Within LDA, pyrite-type SiP₂ [Pa-3] is found to have a R(58.4 nm) from TDDFT of 22.9 %, a R(30.4 nm) from TDDFT of 0.39 %, an attenuation length at a wavelength of 58.4 nm from time-dependent DFT of 26.9 nm, an attenuation length at a wavelength of 30.4 nm from time-dependent DFT of 252.2 nm and an absorption length ratio L_abs(30.4 nm)/L_abs(58.4 nm) of 9.4.

Within r2SCAN, of the electrons alone, at long wavelengths, barium lanthanum beryllium oxide (BaLa₂BeO₅) [I4/mcm] is found to have an index of refraction (n) of 2.100 and an optical birefringence of 0.081.

Lu2Si2O7 [C2/m] was studied in PBEsol, where its magnetization M equals 0.00 μB/atom.

Within PBEsol with the coupling to phonons, SrCd2Ge2 [I4/mmm] is found to have an electronic specific heat coefficient γ of 10.13 mJ/(mol K²).

SeI₂Br [Imm2] (wavelength: 633, thickness: 10) was studied in r²SCAN, where its difference in %R between polarizations (λ = 633 nm) equals 42 points.

CsSCN [Pnma] was studied in r2SCAN+rVV10, where its ρ equals 3.12 g/cm3, its energy relative to competing phases equals 9 meV/atom and its energy of cohesion equals 4.67 eV per atom. When CsSCN (Pnma) is measured, the density is 2.98 g/cm³ (orthorhombic).

Within r²SCAN, K2LiCoH6 [P-3m1] is found to have a formation energy from the elements of -0.38 eV per atom.

LiZnGa [Cmcm] was studied in r²SCAN, where its average volume per atom equals 14.9 Å3/atom.

Within r²SCAN, Rh₂IrZnAl₂ intermetallic [P-3m1] is found to have an average volume per atom of 13.3 Å3/atom.

Li₂IrGa₃ intermetallic [P-3m1] was studied in r²SCAN, where its formation energy from the elements equals -0.41 eV per atom.

Within r²SCAN, La₂IO₆Cl [P2₁/c] is found to have a theoretical band gap of 3.19 eV.

Within HSE06, wurtzite-kesterite ZnAg₂SiS₄ is found to have a theoretical min. direct gap of 3.07 eV. In experiments on it, the band gap is 3.28 eV (monoclinic, direct).